Simulation summary

alpha-Al2O3 (R-3c), C on O's site next to Ga on Al's site, charge +2 by r²SCAN (remark: such values missed their lab check) -> initial-state O 1s core-level shift ΔE_B with respect to the perfect crystal for the atom at 2.1 Å from the defect centre 2.90 eV, initial-state O 1s core-level shift ΔE_B with respect to the perfect crystal for the atom at 2.2 Å from the defect centre 2.88 eV, initial-state O 1s BE shift vs. pristine bulk (one atom at 2.4 Å from the defect center, lower-valued of 2 distinct environments there) 0.48 eV, O 1s BE(defective) − BE(pristine), initial state only, single atom, higher-valued of 2 kinds of site at 2.4 Å from the defect centre 0.59 eV, initial-state O 1s core-level shift ΔE_B with respect to the perfect crystal for the atom at 2.5 Å from the defect centre 0.78 eV, initial-state O 1s core-level shift ΔE_B with respect to the perfect crystal for the atom at 2.6 Å from the defect centre 0.67 eV
monoclinic ZrO₂ (P2₁/c, no. 14), Y_Zr–V_O, charge +1, on the O site with 3 Zr at 2.05 to 2.16 Å by r²SCAN (remark: such values missed their lab check) -> O 1s BE(defective) − BE(pristine), initial state only, single atom, higher-valued of 2 kinds of site at 3.1 Å from the defect centre 0.21 eV, initial-state chemical shift of the oxygen 1s binding energy, referenced to the perfect host, for the atom with the 3rd highest value among 3 distinct kinds located 3.2 Å from the centre of the defect -0.01 eV, initial-state O 1s core-level binding energy shift relative to the pristine crystal for an atom 3.2 Å from the defect center (2nd highest value among 3 inequivalent site types at that distance) 0.37 eV, oxygen 1s initial-state core-level shift (CLS) in binding energy with respect to the pristine crystal, for the one atom with the highest value among 3 inequivalent types 3.2 Å from the center of the defect 0.68 eV, initial-state O 1s core-level shift ΔE_B with respect to the perfect crystal for the atom at 3.3 Å from the defect centre 0.18 eV, initial-state O 1s core-level shift ΔE_B with respect to the perfect crystal for the atom at 4.1 Å from the defect centre 0.18 eV
baddeleyite-type HfO₂, Taᵢ center, charge +3 by r²SCAN (remark: such values missed their lab check; the ground state's spin is unsure) -> initial-state O 1s core-level shift ΔE_B with respect to the perfect crystal for the atom at 2.4 Å from the defect centre 1.11 eV, initial-state O 1s BE shift vs. pristine bulk (one atom at 3.3 Å from the defect center, lower-valued of 2 distinct environments there) 0.48 eV, O 1s BE(defective) − BE(pristine), initial state only, single atom, higher-valued of 2 kinds of site at 3.3 Å from the defect centre 0.61 eV, initial-state O 1s core-level shift ΔE_B with respect to the perfect crystal for the atom at 4.7 Å from the defect centre 0.80 eV
cubic Y2O3 (Ia-3), Zr on Y's site next to interstitial H, charge 0, on the Y site with 6 O at 2.28 Å by r²SCAN (remark: such values missed their lab check) -> initial-state O 1s core-level shift ΔE_B with respect to the perfect crystal for the atom at 3.6 Å from the defect centre 0.36 eV, initial-state O 1s core-level shift ΔE_B with respect to the perfect crystal for the atom at 3.8 Å from the defect centre -0.18 eV, initial-state O 1s core-level shift ΔE_B with respect to the perfect crystal for the atom at 4.1 Å from the defect centre -0.22 eV, initial-state O 1s core-level shift ΔE_B with respect to the perfect crystal for the atom at 4.2 Å from the defect centre 0.37 eV
B1 MgO, Al_Mg–B_Mg, charge +2 by r²SCAN (remark: such values missed their lab check) -> ΔE_B(O 1s) relative to the perfect crystal (initial state, mean of 2 atoms 1.6 Å from the defect centre) 0.46 eV, initial-state O 1s core-level shift ΔE_B with respect to the perfect crystal for the atom at 1.9 Å from the defect centre 2.49 eV, initial-state O 1s core-level shift ΔE_B with respect to the perfect crystal for the atom at 2.5 Å from the defect centre 1.08 eV, initial-state O 1s BE shift vs. pristine bulk (one atom at 2.7 Å from the defect center, lower-valued of 2 distinct environments there) -0.17 eV, initial-state ΔE_B(O 1s) w.r.t. perfect crystal (avg. of 2 atoms at r = 2.7 Å from defect center, higher-valued of 2 site types at this r) 2.49 eV, initial-state O 1s core-level shift ΔE_B with respect to the perfect crystal for the atom at 2.9 Å from the defect centre 0.94 eV
A-La₂O₃, Al_La–V_O, charge +2, on the O site with 6 La at 2.73 Å and the O site with 4 La at 2.37 to 2.45 Å by r²SCAN (remark: such values missed their lab check) -> initial-state O 1s core-level shift ΔE_B with respect to the perfect crystal for the atom at 4.8 Å from the defect centre 0.43 eV, initial-state O 1s core-level shift ΔE_B with respect to the perfect crystal for the atom at 5.0 Å from the defect centre 0.26 eV, initial-state O 1s core-level shift ΔE_B with respect to the perfect crystal for the atom at 5.2 Å from the defect centre 0.40 eV
alpha-SnO (P4/nmm, no. 129), N_O–V_O, charge -1 by r²SCAN (remark: such values missed their lab check) -> initial-state O 1s core-level shift ΔE_B with respect to the perfect crystal for the atom at 2.9 Å from the defect centre -0.13 eV, initial-state O 1s core-level shift ΔE_B with respect to the perfect crystal for the atom at 3.0 Å from the defect centre -0.15 eV, ΔE_B(O 1s) relative to the perfect crystal (initial state, mean of 2 atoms 3.1 Å from the defect centre) -0.28 eV, initial-state O 1s BE shift vs. pristine bulk (one atom at 4.1 Å from the defect center, lower-valued of 2 distinct environments there) -0.28 eV, O 1s BE(defective) − BE(pristine), initial state only, single atom, higher-valued of 2 kinds of site at 4.1 Å from the defect centre -0.13 eV, ΔE_B(O 1s) relative to the perfect crystal (initial state, mean of 2 atoms 4.8 Å from the defect centre) -0.20 eV
ordered Hf₀.₅Zr₀.₅O₂ (Pc, no. 7), Sr_Hf–Y_Hf, polar orthorhombic phase, Hf and Zr in alternate (001) planes, charge -1 by r²SCAN (remark: such values missed their lab check) -> initial-state O 1s BE shift vs. pristine bulk (one atom at 4.2 Å from the defect center, lower-valued of 2 distinct environments there) -0.63 eV, O 1s BE(defective) − BE(pristine), initial state only, single atom, higher-valued of 2 kinds of site at 4.2 Å from the defect centre -0.48 eV
wurtzite BeO (P63mc), B on Be's site next to B on Be's site, charge -2 by r²SCAN (remark: such values missed their lab check) -> initial-state O 1s core-level shift ΔE_B with respect to the perfect crystal for the atom at 1.5 Å from the defect centre -2.01 eV, initial-state O 1s core-level shift ΔE_B with respect to the perfect crystal for the atom at 1.7 Å from the defect centre -0.38 eV, initial-state O 1s BE shift vs. pristine bulk (one atom at 2.4 Å from the defect center, lower-valued of 2 distinct environments there) -2.70 eV, O 1s BE(defective) − BE(pristine), initial state only, single atom, higher-valued of 2 kinds of site at 2.4 Å from the defect centre -0.51 eV, initial-state O 1s BE shift vs. pristine bulk (one atom at 2.7 Å from the defect center, lower-valued of 2 distinct environments there) -2.90 eV, O 1s BE(defective) − BE(pristine), initial state only, single atom, higher-valued of 2 kinds of site at 2.7 Å from the defect centre 0.09 eV
zircon-type ZrSiO₄, P_Si–V_O, charge +1 by r²SCAN (remark: such values missed their lab check) -> initial-state O 1s core-level shift ΔE_B with respect to the perfect crystal for the atom at 1.9 Å from the defect centre 0.87 eV, ΔE_B(O 1s) relative to the perfect crystal (initial state, mean of 2 atoms 2.1 Å from the defect centre) 0.72 eV, ΔE_B(O 1s) relative to the perfect crystal (initial state, mean of 2 atoms 2.9 Å from the defect centre) 0.34 eV, ΔE_B(O 1s) relative to the perfect crystal (initial state, mean of 2 atoms 3.0 Å from the defect centre) 0.41 eV, initial-state O 1s core-level shift ΔE_B with respect to the perfect crystal for the atom at 3.1 Å from the defect centre 0.60 eV, initial-state Si 2p core-level shift ΔE_B with respect to the perfect crystal for the atom at 3.3 Å from the defect centre 0.29 eV